## strontium metaniobate (SrNb2O6) in Pbcn
MACE-MPA-0 (machine-learned potential) results
GH: 43.60 GPa
modulus of elasticity (Hill average): 111.7 GPa
Poisson's ratio νH in the Hill approximation: 0.281
vL (polycrystal): 5.443 km s⁻¹
transverse elastic wave velocity in the polycrystal: 3.004 km s⁻¹
Debye temperature (elastic): 412.5 K

## Ba2Au2Te2Se in C2/m
PET-OMat-S (machine-learned potential) results
GH: 6.82 GPa
modulus of elasticity (Hill average): 18.89 GPa
Poisson's ratio νH in the Hill approximation: 0.386
vL (polycrystal): 2.362 km s⁻¹
transverse elastic wave velocity in the polycrystal: 1.020 km s⁻¹
Debye temperature (elastic): 103.6 K

## HfRuGe in Pnma
PET-OMat-S (machine-learned potential) results
GH: 65.86 GPa
modulus of elasticity (Hill average): 175.4 GPa
relative energy vs. the P-62m polymorph: 39.93 meV per atom
Poisson's ratio νH in the Hill approximation: 0.332
vL (polycrystal): 4.732 km s⁻¹
transverse elastic wave velocity in the polycrystal: 2.374 km s⁻¹

## Sc5Ag4Cd in P4/mmm
PET-OMat-S (machine-learned potential) results
GH: 26.45 GPa
modulus of elasticity (Hill average): 70.92 GPa
elastic tensor component C11: 92.00 GPa
elastic tensor component C12: 65.76 GPa
elastic tensor component C13: 65.49 GPa
elastic tensor component C33: 89.55 GPa

## Ba4CaO5 in I4/m
rigid-ion Morse (force field) results
GH: 32.75 GPa
modulus of elasticity (Hill average): 83.73 GPa
elastic tensor component C11: 131.6 GPa
elastic tensor component C12: 38.29 GPa
elastic tensor component C13: 20.70 GPa
elastic tensor component C33: 143.6 GPa

## ordered NaBr0.5I0.5 in Imma
DFT-r2SCAN results
GH: 11.50 GPa
modulus of elasticity (Hill average): 28.79 GPa
Poisson's ratio νH in the Hill approximation: 0.252
vL (polycrystal): 3.158 km s⁻¹
transverse elastic wave velocity in the polycrystal: 1.818 km s⁻¹

## Na2MgH4 in I4/mmm
DFT-PBEsol results
GH: 23.50 GPa
modulus of elasticity (Hill average): 56.44 GPa
elastic tensor component C12: 13.02 GPa
elastic tensor component C13: 18.53 GPa
elastic tensor component C33: 59.37 GPa

## Ba2SnOS3 in Immm
SevenNet-0+D3(BJ) (machine-learned potential) results
GH: 23.87 GPa
modulus of elasticity (Hill average): 62.35 GPa
Poisson's ratio νH in the Hill approximation: 0.306
vL (polycrystal): 4.156 km s⁻¹
transverse elastic wave velocity in the polycrystal: 2.197 km s⁻¹
Debye temperature (elastic): 252.6 K

## Ba3LaAg4 in R-3m
PET-OMAD-S (machine-learned potential) results
GH: 11.35 GPa
modulus of elasticity (Hill average): 30.33 GPa
elastic tensor component C11: 49.05 GPa
elastic tensor component C12: 23.75 GPa
elastic tensor component C13: 22.01 GPa
elastic tensor component C33: 43.90 GPa

## KBrF6 in R-3m
PET-MAD-S 1.6 (machine-learned potential) results
GH: 10.46 GPa
modulus of elasticity (Hill average): 26.93 GPa
elastic tensor component C11: 39.01 GPa
elastic tensor component C12: 17.36 GPa
elastic tensor component C13: 7.77 GPa
elastic tensor component C33: 46.26 GPa

## CuInSnSe4 in Imma
PET-OMat-S (machine-learned potential) results
GH: 21.66 GPa
modulus of elasticity (Hill average): 57.55 GPa
Poisson's ratio νH in the Hill approximation: 0.329
vL (polycrystal): 3.817 km s⁻¹
transverse elastic wave velocity in the polycrystal: 1.928 km s⁻¹
Debye temperature (elastic): 220.2 K

## MgCdGe in F-43m
PET-OMAD-S (machine-learned potential) results
GH: 23.92 GPa
modulus of elasticity (Hill average): 62.58 GPa
elastic tensor component C11: 81.89 GPa
elastic tensor component C12: 40.57 GPa
elastic tensor component C44: 26.38 GPa
Poisson's ratio νH in the Hill approximation: 0.308

## Ca5S4Se in C2/m
PET-OMat-S (machine-learned potential) results
GH: 36.86 GPa
modulus of elasticity (Hill average): 89.54 GPa
Poisson's ratio νH in the Hill approximation: 0.215
vL (polycrystal): 5.997 km s⁻¹
transverse elastic wave velocity in the polycrystal: 3.615 km s⁻¹
Debye temperature (elastic): 412.6 K

## TaRh2 in Immm
PET-OMat-S (machine-learned potential) results
GH: 72.85 GPa
modulus of elasticity (Hill average): 197.4 GPa
Poisson's ratio νH in the Hill approximation: 0.355
vL (polycrystal): 4.824 km s⁻¹
transverse elastic wave velocity in the polycrystal: 2.288 km s⁻¹
Debye temperature (elastic): 308.1 K

## LaAlWO6 in P312
PET-OMat-S (machine-learned potential) results
GH: 54.62 GPa
modulus of elasticity (Hill average): 144.9 GPa
elastic tensor component C11: 261.5 GPa
elastic tensor component C12: 114.7 GPa
elastic tensor component C13: 88.86 GPa
elastic tensor component C33: 177.0 GPa

## VCu3 in Pmmn
PET-OMat-S (machine-learned potential) results
GH: 51.01 GPa
modulus of elasticity (Hill average): 137.2 GPa
relative energy vs. the Fm-3m polymorph: -1.94 meV per atom
Poisson's ratio νH in the Hill approximation: 0.345
vL (polycrystal): 5.132 km s⁻¹
transverse elastic wave velocity in the polycrystal: 2.495 km s⁻¹

## CuCd2GaTe4 in I-42m
PET-MAD-S 1.6 (machine-learned potential) results
GH: 17.78 GPa
modulus of elasticity (Hill average): 47.02 GPa
elastic tensor component C11: 57.67 GPa
elastic tensor component C12: 35.37 GPa
elastic tensor component C13: 37.46 GPa
elastic tensor component C33: 60.28 GPa

## La4SeS4 in C2/m
PET-MAD-S 1.6 (machine-learned potential) results
GH: 25.27 GPa
modulus of elasticity (Hill average): 65.70 GPa
Poisson's ratio νH in the Hill approximation: 0.300
vL (polycrystal): 4.331 km s⁻¹
transverse elastic wave velocity in the polycrystal: 2.315 km s⁻¹
Debye temperature (elastic): 248.2 K

## NdNi2Al5 in Immm
MACE-MPA-0 (machine-learned potential) results
GH: 58.27 GPa
modulus of elasticity (Hill average): 145.9 GPa
Poisson's ratio νH in the Hill approximation: 0.252
vL (polycrystal): 5.999 km s⁻¹
transverse elastic wave velocity in the polycrystal: 3.455 km s⁻¹
Debye temperature (elastic): 445.4 K

## Rh4Pt6Ni2CuAu3 in P1
MACE-MPA-0 (machine-learned potential) results
GH: 60.41 GPa
modulus of elasticity (Hill average): 165.0 GPa
Poisson's ratio νH in the Hill approximation: 0.366
vL (polycrystal): 4.186 km s⁻¹
transverse elastic wave velocity in the polycrystal: 1.925 km s⁻¹
Debye temperature (elastic): 261.9 K

## La4GeAsSe2 in Imma, Imma ordering, 62% unlike pairs
SevenNet-0 (machine-learned potential) results
GH: 22.33 GPa
modulus of elasticity (Hill average): 59.95 GPa
highest phonon frequency at q = 0 for the cell used in the calculation: 165.0 1/cm
relative energy E_rel (reference: P2/m ordering): 3.226 meV per atom
Poisson's ratio νH in the Hill approximation: 0.343
vL (polycrystal): 3.923 km s⁻¹

## ScAgSn2Se4 in P1
PET-OMat-S (machine-learned potential) results
GH: 16.44 GPa
modulus of elasticity (Hill average): 44.14 GPa
highest phonon frequency at q = 0 for the cell used in the calculation: 217.2 1/cm
relative energy E_rel (reference: P2/m ordering): -23.69 meV per atom
Poisson's ratio νH in the Hill approximation: 0.343
vL (polycrystal): 3.441 km s⁻¹

## Li2CdSn in Fm-3m, fixed Li2CdGe cell
SevenNet-0 (machine-learned potential) results
GH: 12.50 GPa
modulus of elasticity (Hill average): 35.05 GPa
elastic tensor component C11: 64.68 GPa
elastic tensor component C12: 57.13 GPa
elastic tensor component C44: 26.21 GPa
Poisson's ratio νH in the Hill approximation: 0.402

## barium aluminum sulfide (BaAl2S4) in I422
vdW-DF2 results
GH: 19.37 GPa
modulus of elasticity (Hill average): 48.68 GPa
elastic tensor component C11: 53.40 GPa
elastic tensor component C12: 19.31 GPa
elastic tensor component C13: 16.47 GPa